## Pd₁₂InPb₃ (#229)
DFT (PBEsol) results
remark: doubtful: it includes the strain energy of another functional's geometry
mixing energy relative to Pd₃In and Pd₃Pb in the Pm3̄m structure: 1.896 meV/atom